First-principles data

When Ca$_{4}$Cu$_{3}$O$_{12}$Th [Im$\bar{3}$, cubic] is calculated with r²SCAN, the largest local moment is 0.40 μB, the saturation magnetic polarisation J$_{s}$ is 0.00 T and the lowest energy among non-FM spin configurations, referenced to FM is -3 meV per magnetic atom.
When Ba$_{2}$CrKTe$_{5}$ [Cmcm, orthorhombic] is calculated with r²SCAN+rVV10 (remark: the magnetic order is undecided), the largest local moment is 3.18 μB, the saturation magnetic polarisation J$_{s}$ is 0.11 T, the abs((N_↑ − N_↓)/(N_↑ + N_↓)) at E$_{F}$ is 28 % and the lowest energy among non-FM spin configurations, referenced to FM is 3 meV per magnetic atom.
We ran r²SCAN+U on BaNi4O8 [R-3m] and found that its largest local moment is 1.67 μB, its saturation magnetic polarisation J$_{s}$ is 0.00 T and its lowest energy among non-FM spin configurations, referenced to FM is -2 meV per magnetic atom.
When CuMn2O4 [Imma] is calculated with r²SCAN, the largest local moment is 3.84 μB, the saturation magnetic polarisation J$_{s}$ is 1.10 T and the lowest energy among non-FM spin configurations, referenced to FM is 7 meV per magnetic atom.